r2SCAN molecular dynamics run on initially bare amorphous HfO2, with O replaced by 2 F at 0.8 per nm², recoil ejection of F from the surface, 9.467 eV F recoil perpendicular to and away from the surface, site 0.57 Å below the outermost atom, 2 F–Hf surface bonds, cell area 1.19 nm², 0 K, one run (remark: the fragment may still share charge with the slab where its flight was stopped; a learned potential made the glass) finished: atomic-sphere magnetic moment of the F at t = 50.77 fs = 0.28 Bohr magnetons, atomic-sphere magnetic moment of the F at t = 60.87 fs = 0.30 Bohr magnetons
r2SCAN molecular dynamics run on pristine ruthenium (0001) surface, one impact of a neutral 75 eV Ar atom, incident at 90° to the surface plane, undeflected path 0.77 and 1.30 Å from Ru atoms at the top and 2.0 Å below it, respectively, target temperature 0 K, depth increasing inward from the highest host atom (remark: one trajectory, not a mean) finished: depth z of the projectile 19.6 fs into the simulation = -0.75 Å, depth z of the projectile 25 fs into the simulation = -0.50 Å, depth z of the projectile 42.8 fs into the simulation = -0.80 Å, depth z of the projectile 59.3 fs into the simulation = -1.85 Å, depth z of the projectile 74.7 fs into the simulation = -3.02 Å, depth z of the projectile 89.9 fs into the simulation = -4.18 Å
HSE06-D3(BJ)//r2SCAN+rVV10 run on (0001) face of beta-Si3N4 bearing 6.0 chlorine atoms and 6.0 NH groups per square nanometer, etch step (*N)2(*NH)SiCl + HF(g) + HF(g) → (*N)(*NH)SiClF + *NH + HF(g) (HF breaking the Si-N back bond (to *N), with a second HF as the proton's relay), computational cell spanning 1.50 nm² in the surface plane (remark: r2SCAN+rVV10 missed its lab check on barriers; a higher saddle may lie on the way; the saddle covers only a later part of the step; the saddle covers only part of the step) finished: ΔE‡_rev (adsorbed products → TS) = 1.52 eV
optB88-vdW//rev-vdW-DF2 run on reaction Rh(acac)(cod)* + O* → Rh(cyclo[CH2CH2CHCHCH2CHCHCH])(acac)* + OH* on Rh(211), acac: acetylacetonate, cod: 1,5-cyclooctadiene (remark: this method puts whole depositions too far uphill; an adsorbate's ring lies on the surface, and has nearly left its metal) finished: surface reaction energy ΔE, each adsorbate in its own cell = -0.93 eV